First-principles data

monoclinic hafnium dioxide (P2₁/c), nearest-neighbor Si_Hf–V_O pair, at the O site with 3 Hf neighbors (average distance 2.08 Å), spin moment 1 μB in the +1 charge state and 0 μB in the 0 charge state, with the +1 charge state in a metastable structure | r2SCAN (remark: one charge is never the lowest (negative U); such energies were too low in their lab check) | vertical luminescence energy for conduction-band electron capture, initial defect charge +1: 0.59 eV | vertical photoionisation energy for electron release from charge state 0: 3.31 eV
reaction Sc(N(CH3)2)3* + H* → Sc(N(CH3)2)2* + HN(CH3)2* on Sc/Si-terminated ScSi(010) (axes c < a < b) | harmonic transition-state theory on optB88-vdW//rev-vdW-DF2 (remark: the same calculation in rev-vdW-DF2 missed its lab check on barriers; the saddle is only one stage's, and another may be higher; DFT didn't follow the whole path) | 200 °C forward rate constant per site at unit coverages, log10(k/s⁻¹): -8.7 | 300 °C forward rate constant per site at unit coverages, log10(k/s⁻¹): -5.0 | 400 °C forward rate constant per site at unit coverages, log10(k/s⁻¹): -2.3 | log10 of the reverse rate constant in s⁻¹ at 300 °C, per site at unit coverages: 7.3
elemental silicon (Fd3̄m), Ir on Si's site at the 90° Shockley partial, Burgers vector 1/6⟨112⟩, line along ⟨110⟩, glide plane (111), core structure: glide set, with the single-period reconstruction, one defect per 15.4 Å of line | dielectric-dependent r²SCAN hybrid on r²SCAN geometries (remark: the same calculation in r2SCAN missed its lab check) | segregation energy from the bulk (charge state +1) to the dislocation core (charge state -1), Fermi level at mid-gap, sign chosen so that positive means attraction: 1.16 eV
clean Ti(0001), reacted iPrOH (split into C3H7O (on Ti) and H (on Ti)), θ = 0.84 nm⁻² | r²SCAN on r²SCAN+rVV10 geometries (remark: other products may be lower) | work function after adsorption: 3.81 eV
amorphous oxide with a metal composition of In:Ga:Zn = 1:4:1, Ga atom (bonded to 4 O; 3.95 Å from the defect) at interstitial H (charge -1; as a hydroxyl; nearest metals Zn at 2.3 Å, Ga at 2.3 Å, In at 2.5 Å, Ga at 2.8 Å and Ga at 3.0 Å) | r2SCAN (remark: such values missed their lab check; a learned potential made the glass; metals trap two of the electrons, and in HSE06 such forms are almost never as stable as charge +1; the sign means little, as η is near 1) | quadrupole interaction constant C_Q of the ⁷¹Ga nucleus: -9.4 MHz | η (EFG): 0.94
(0001) surface of β-Si₃N₄ bearing 6.0 NH₂ and 6.0 NH per square nanometer, band of the Si-N stretch of NH2 bonded to Si (2 modes per cell) at the reacting site after the step N-H* + Si(nPr)(OMe)3 → N-Si(nPr)(OMe)2* + MeOH, supercell cross-section 1.5 nm² | rev-vdW-DF2 (remark: such values missed their lab check in r2SCAN+rVV10; the product may have lower forms) | ω_harm (intensity-weighted mean): 817 cm^-1
amorphous SiO2 with 4.1 F per nm², etch step (*O)2SiF2 + CHF3(g) → (*O)SiF3 + *OCHF2 (CHF3 breaking the Si-O back bond; once the site has reacted with 1 HF), at the Si that starts bonded to F at 1.56, F at 1.57, O at 1.60 and O at 1.60 Å, whose 1.60 Å bond breaks, 1.45 nm² cell | rev-vdW-DF2//r²SCAN+rVV10 (remark: not checked against measurements; one patch of a glass that a learned potential made; one site of one small amorphous model; the surface is metastable, as it has a lower form) | binding energy of the reactant to the surface (negative if bound): -0.30 eV | relative energy of the product (separated reactants = 0): -0.33 eV | energy change on forming the product from the separated reactants at the most favourable site identified: -0.42 eV
amorphous InGaO_x (In/Ga = 3/1), O atom (bonded to 3 In; 2.56 Å from the defect) at interstitial H (charge -1; as H on metal; nearest metals In at 1.8 Å, In at 1.9 Å, Ga at 2.8 Å, In at 3.1 Å and In at 3.4 Å) | LAK on r²SCAN geometries (remark: such values missed their lab check; a learned potential made the glass; usually not the lowest form at this charge) | C_Q(¹⁷O): 2.84 MHz
bilayer of BiTeI (I-Bi-Te from the bottom) on BiTeI (Te-Bi-I from the bottom) in AbC AbC stacking, site letters run upward through the stack, cations lowercase and anions uppercase | r²SCAN+rVV10 (remark: not checked against measurements) | valence band edge E_v relative to the upper vacuum level (at fractional position 0.24 along the line from Γ to K): -5.782 eV | projected weight of the highest-energy valence band state on layer 1 from the bottom: 50 % | projected weight of the highest-energy valence band state on layer 2 from the bottom: 50 % | E_C(Γ) − E_vac,top: -4.046 eV | proportion of the conduction-band-edge state localised in layer 1 from the bottom: 50 % | proportion of the conduction-band-edge state localised in layer 2 from the bottom: 50 %
wurtzite gallium mononitride (P6₃mc), nearest-neighbor Fe_Ga–Ge_Ga pair, charge 0, spin 2, about C1 symmetry, nucleus: Ga with 4 N at 1.92 to 1.96 Å, 3.15 Å from the atom with the most spin, the higher in isotropic coupling's size of 2 such | r²SCAN on HSE06 geometries | e²qQ/h for ⁶⁹Ga: -7.61 MHz | Voronoi spin population of the atom: 0.008 electrons
gas-phase protolytic ligand exchange between AlF₃ and CH₃C(O)OH forming Al(CH₃C(O)O)F₂ and HF | transition-state theory with Eckart tunneling on PBE0-D3(BJ)//ωB97X-D3(BJ) (remark: the same calculation in ωB97M-V missed its lab check on rates; in ωB97M-V at 300 °C it's limited by collisions, so only an upper bound; overstated, as the saddle lies below the reactants; the pair may be trapped as a complex) | log10 k at 100 °C (high-pressure limit, k in cm³ molecule⁻¹ s⁻¹): -9.4 | log10 k at 200 °C (high-pressure limit, k in cm³ molecule⁻¹ s⁻¹): -9.4 | log10 k at 300 °C (high-pressure limit, k in cm³ molecule⁻¹ s⁻¹): -9.7 | log10 k at 400 °C (high-pressure limit, k in cm³ molecule⁻¹ s⁻¹): -10.1
aqueous cleavage of the Si-N bond of Si(NH₂)(OH)₂-N(SiH₃)₂ (a cluster model of silicon nitride) by the HO₂⁻ anion with its O-O bond intact, explicit solvation by 3 further H2O, 1 mol dm⁻³ etchant, by an associative mechanism | ωB97M-V/C-PCM//B3LYP-D4 (remark: this method missed its lab check) | Gibbs energy ΔG at 25 °C of the third intermediate (an adduct) referenced to infinitely separated reactants: -3.0 kJ mol⁻¹ | ΔG of adduct intermediate IM4 with respect to the separate reactants at 25 °C: 49.9 kJ mol⁻¹ | ΔG of TS5 (Si–N cleavage) vs. separated reactants at 25 °C: 52.1 kJ mol⁻¹ | G(product complex) − G(separated reactants) at 25 °C: -27.2 kJ mol⁻¹
boron nitride (F4̄3m), recoiling B atom, E_recoil = 117 eV, single run, T = 0 K, N = 184 atoms, CN = 4 (N), PKA direction [0.27 -0.77 1], 48° off the PKA→N bond vector, impact parameter b = 0.6 Å to B 2.5 Å ahead | r²SCAN molecular dynamics | ΔE_pot at 23.05 fs (relative to the pristine crystal): 75.62 eV | ΔE_pot at 34.4 fs (relative to the pristine crystal): 83.57 eV | ΔE_pot at 51.1 fs (relative to the pristine crystal): 68.53 eV | ΔE_pot at 76.34 fs (relative to the pristine crystal): 61.29 eV | ΔE_pot at 114.18 fs (relative to the pristine crystal): 51.70 eV | ΔE_pot at 172.81 fs (relative to the pristine crystal): 44.11 eV
wurtzite AlN (P63mc), Hf on Al's site next to Ti on Al's site, charge 0, spin 1, about C1 symmetry, nucleus: Al with 4 N at 1.85 to 1.90 Å, 3.15 Å from the atom with the most spin | HSE06 (remark: the isotropic part lacks core polarization) | ²⁷Al principal hyperfine constant A_ii (smallest in magnitude): 18.5 MHz | aluminum-27 A-tensor principal value ranked second by magnitude: 18.8 MHz | ²⁷Al principal hyperfine constant A_ii (largest in magnitude): 22.2 MHz
reactant complex of the gas-phase abstraction Ir(acac)3 + H → Ir(CH3C(O)CHC(CH2)O)(acac)2 + H2, doublet; acac: acetylacetonate | r²SCAN-D4//ωB97X-D3(BJ) (remark: not checked against measurements) | relative enthalpy at 298 K (vs. separated reactants): -3.4 kJ mol⁻¹
exchange reaction AlHF₂(g) + SiH₄(g) → AlH₂F(g) + SiH₃F(g) | ωB97X-D3(BJ) | length of the newly formed Al–H bond in the first product: 1.58 Å | Mayer bond order (MBO) of the newly formed Al–H bond in the first product: 0.96 | first product's Hirshfeld charge on aluminum: 0.61 e | length of the newly formed Si–F bond in the second product: 1.61 Å | Mayer bond order between the newly bonded Si and F atoms in the second product: 1.06 | Hirshfeld (stockholder) charge on the second product's Si atom: 0.43 e